Compound & Space group & Theory & Formation energy [eV/atom] & expt. \\
\hline
MgRbBO$_3$ & #198 & DFT-r2SCAN & -2.62 & - \\
GaZnLa$_2$SiAsO$_2$ & #160 & DFT-r2SCAN & -1.89 & - \\
Ti$_5$HfO$_6$ & #189 & DFT-r2SCAN & -2.79 & - \\
Cu$_4$BaTe$_2$ & #65 & DFT-PBEsol & -0.36 & - \\
ZnLa$_2$GeC$_6$ & #187 & DFT-r2SCAN & -0.36 & - \\
Hf$_4$Na$_2$Cs$_2$Ge$_3$O$_{16}$ & #35 & r2SCANh & -2.73 & - \\
AuKH$_3$ & #139 & r2SCAN+rVV10 & -0.23 & - \\
Eu2SiO4 & P21/c & DFT-r2SCAN & -3.23 & - \\
SnGa$_2$Tc & #14 & r2SCAN+rVV10 & -0.21 & - \\
SnCu$_2$Se$_2$Br$_2$ & #166 & DFT-r2SCAN & -0.37 & - \\
Ru$_2$NbY$_2$ & #43 & DFT-r2SCAN & -0.28 & - \\
Al$_2$MgAg$_2$Se$_5$ & #4 & r2SCAN+rVV10 & -0.84 & - \\
Ag3NbSe4 & P-43m & r2SCAN+rVV10 & -0.44 & - \\
silicon tetrafluoride (SiF$_4$) & #139 & optB86b-vdW & -3.04 & - \\
Al$_3$SbTe$_3$ & #25 & r2SCAN+rVV10 & -0.43 & - \\
CrBeLuO$_4$ & #62 & DFT-r2SCAN & -3.11 & - \\
MgHfB$_2$O$_6$ & #148 & DFT-r2SCAN & -3.07 & - \\
orthorhombic Tm$_{2}$GaSi$_{3}$ & Imm2 & DFT-r2SCAN & -0.58 & - \\
pyrochlore lutetium pyrogermanate & - & DFT-HSE06 & -2.68 & - \\
Pt$_4$Ge$_3$As$_2$Te$_3$ & #146 & r2SCAN+rVV10 & -0.49 & - \\
Hg2In4O2S5Cl2 & Pm & r2SCAN+rVV10 & -0.98 & - \\
AgPdSc$_2$ & #225 & DFT-PBEsol & -0.59 & - \\
Ta3Mo4Re2Fe & P4/mmm & DFT-r2SCAN & -0.14 & - \\
willemite-II Si3N4 & I-43d & DFT-r2SCAN & -1.18 & Si3N4 (β, P63): formation enthalpy -852 kJ/mol, or -1.261 eV/atom \\